Calculated properties

Crystal	System	Method	Mean length of the Si atom's bonds to the host (in the second atomic layer (a fourfold site)) [Å]	Mean length of the Si atom's bonds to the host (in the second atomic layer (a threefold site)) [Å]	Fourth-layer mean Si–host bond length [angstrom]	Mean bond length ⟨d(Si–host)⟩ for Si at a site in the 6th atomic layer [angstrom]
adsorbate-free InAs(001)-β2(2×4)	neutral Si atom on In's site, 2.96 nm² cell	r²SCAN+rVV10	2.43	2.39	2.39	2.40